Computed values

According to PBEsol, vanadium palladium arsenide (VPd5As) (P4/mmm) has a density of states within about 0.4 eV of the Fermi energy of 0.777 states/eV per atom, a degree of spin polarisation around E_F of 62.33 % and a largest local spin magnetic moment μ_spin of 1.633 μ_B.
According to PBEsol, cadmium replacing magnesium (Cd(Mg)) in Mg4LaZn8 intermetallic (C2/m) (on 1 of 8 sublattice sites) has a density of states within about 0.4 eV of the Fermi energy of 0.292 states/eV per atom.
At the HSE06 level, neutral boron in an interstitial position (B(i)) in niobium gallium nitride (Nb2GaN) (P63/mmc) (32-atom simulation cell) shows a density of states within about 0.4 eV of the Fermi energy of 0.358 states/eV per atom.
At the PBEsol level, Nb4InTe4Se4 (F-43m) shows a density of states within about 0.4 eV of the Fermi energy of 0.618 states/eV per atom.
At the SOGGA11 level, Ba2Al intermetallic (I4/mmm) (remark: doubtful: it relaxed to a cell whose proportions differ from the given one's by over 8%) shows a density of states within about 0.4 eV of the Fermi energy of 1.003 states/eV per atom.
According to HSE06, Zn substituting for As in Sr5BiAs2 (Fmmm) (1 in 8) has a density of states within about 0.4 eV of the Fermi energy of 0.333 states/eV per atom.
According to PBEsol, vanadium sulfide (V3S5) (P1) has a density of states within about 0.4 eV of the Fermi energy of 0.427 states/eV per atom, a degree of spin polarisation around E_F of 23.62 % and a largest local spin magnetic moment μ_spin of 0.522 μ_B.
At the r2SCAN+SOC level, TiAuIn2 intermetallic (P4/mmm) shows a density of states within about 0.4 eV of the Fermi energy of 0.528 states/eV per atom.
At the PBEsol level, tungsten replacing yttrium (W(Y)) in calcium lanthanum yttrium telluride (Ca3LaY3Te8) (R-3m) (on 1 of 6 sublattice sites) shows a density of states within about 0.4 eV of the Fermi energy of 0.379 states/eV per atom.
According to TM, cadmium replacing gallium (Cd(Ga)) (site 1 of 2) in GaAl2N2As (P1) (on 1 of 8 sublattice sites) has a density of states within about 0.4 eV of the Fermi energy of 0.061 states/eV per atom.
According to HSE12+SOC, nitrogen replacing germanium (N(Ge)) (site 3 of 6) in Sn3Ge3Si (Cm) (doped with 8.33% nitrogen) has a density of states within about 0.4 eV of the Fermi energy of 0.136 states/eV per atom.
At the SG4 level, a neutral W vacancy in Ti4WC4N (R-3m) (40-atom cell) shows a density of states within about 0.4 eV of the Fermi energy of 0.278 states/eV per atom.
According to optB88-vdW, a neutral tin antisite on the silicon site (Sn(Si)) (site 4 of 5) in Sn2Si5C (Pm) (32-atom simulation cell) has a density of states within about 0.4 eV of the Fermi energy of 0.223 states/eV per atom.
According to LDA, CaAu2Al intermetallic (P63/mmc) has a density of states within about 0.4 eV of the Fermi energy of 0.395 states/eV per atom.
According to r2SCAN+rVV10, platinum replacing iridium (Pt(Ir)) (14-fold site) in Zr3Ir4 intermetallic (R-3) (on 1 of 16 sublattice sites) has a density of states within about 0.4 eV of the Fermi energy of 0.552 states/eV per atom.
At the HSE06 level, indium replacing magnesium (In(Mg)) in Ca4MgAg intermetallic (P4/mmm) (doped with 11.1% indium) shows a density of states within about 0.4 eV of the Fermi energy of 0.711 states/eV per atom.